{"compound": "ZnAgCaSi2", "space_group": "C2", "method": "SCAN+rVV10", "remark": "doubtful: it includes the strain energy of another functional's geometry", "ΔE relative to the I-4m2 configuration [meV per atom]": -0.940}
{"compound": "IrLaMgGe2", "space_group": "F222", "system": "F222 ordered phase", "method": "optPBE-vdW", "remark": "doubtful: it includes the strain energy of another functional's geometry", "ΔE relative to the I-4m2 configuration [meV per atom]": 30.96}
{"compound": "HfCrCN", "space_group": "P21/c", "method": "GAM", "remark": "doubtful: it includes the strain energy of another functional's geometry", "ΔE relative to the I-4m2 configuration [meV per atom]": -4.920}
{"compound": "FeRuNaP2", "space_group": "C2", "method": "LAK", "remark": "doubtful: it includes the strain energy of another functional's geometry", "ΔE relative to the I-4m2 configuration [meV per atom]": -13.47}
{"compound": "Ga2In2BAs5", "space_group": "Imm2", "system": "Imm2 ordering, 20% unlike pairs", "method": "PBEsol+D3", "remark": "doubtful: it includes the strain energy of another functional's geometry", "ΔE relative to the I-4m2 configuration [meV per atom]": -1.496}
{"compound": "InAg2SbSe4", "space_group": "Fmmm", "method": "SevenNet-0 (machine-learned potential)", "ΔE relative to the I-4m2 configuration [meV per atom]": 39.28}
{"compound": "ordered Mg0.2Cd0.4Zn0.4O", "space_group": "C2", "method": "MACE-MPA-0 (machine-learned potential)", "ΔE relative to the I-4m2 configuration [meV per atom]": -2.705}
{"compound": "RhFeSrAs2", "space_group": "C2", "method": "DFT (LDA)", "remark": "doubtful: it includes the strain energy of another functional's geometry", "ΔE relative to the I-4m2 configuration [meV per atom]": -28.96}
{"compound": "ordered PbS0.25Se0.5Te0.25", "space_group": "Fmmm", "method": "DFT-PBEsol", "ΔE relative to the I-4m2 configuration [meV per atom]": -7.042}
{"compound": "CoFeBaP2", "space_group": "C2", "method": "r²SCAN+rVV10", "remark": "doubtful: it includes the strain energy of another functional's geometry", "ΔE relative to the I-4m2 configuration [meV per atom]": 5.434}
{"compound": "CdNaRbTe2", "space_group": "Cm", "method": "DFT-PBEsol", "ΔE relative to the I-4m2 configuration [meV per atom]": 7.854}
{"compound": "Sc4SiPS2", "space_group": "Cmme", "method": "BEEF-vdW", "remark": "doubtful: it includes the strain energy of another functional's geometry", "ΔE relative to the I-4m2 configuration [meV per atom]": 1.882}
{"compound": "CsRbAg2Br6", "space_group": "P4/mmm", "system": "P4/mmm order with 67% unlike pairs", "method": "hybrid DFT (HSE06)", "remark": "doubtful: it includes the strain energy of another functional's geometry", "ΔE relative to the I-4m2 configuration [meV per atom]": 0.689}
{"compound": "NiCoCaSi2", "space_group": "I-4", "method": "DFT (LDA)", "remark": "doubtful: it includes the strain energy of another functional's geometry", "ΔE relative to the I-4m2 configuration [meV per atom]": -6.741}
{"compound": "LaFeIrSi2", "space_group": "F222", "system": "F222 order", "method": "optB88-vdW", "remark": "doubtful: it includes the strain energy of another functional's geometry", "ΔE relative to the I-4m2 configuration [meV per atom]": -5.643}
{"compound": "FeMnYSi2", "space_group": "F222", "system": "F222 ordered phase", "method": "optPBE-vdW", "remark": "doubtful: it includes the strain energy of another functional's geometry", "ΔE relative to the I-4m2 configuration [meV per atom]": 13.61}
{"compound": "ZnAu2MgBa", "space_group": "F222", "system": "F222 ordered phase", "method": "BEEF-vdW", "remark": "doubtful: it includes the strain energy of another functional's geometry", "ΔE relative to the I-4m2 configuration [meV per atom]": 3.685}
{"compound": "CaFeNiSi2", "space_group": "F222", "method": "hybrid DFT (HSE06)", "remark": "doubtful: it includes the strain energy of another functional's geometry", "ΔE relative to the I-4m2 configuration [meV per atom]": 1.861}
{"compound": "ZnCuSrAs2", "space_group": "C2", "method": "vdW-DF2", "remark": "doubtful: it includes the strain energy of another functional's geometry", "ΔE relative to the I-4m2 configuration [meV per atom]": 0.348}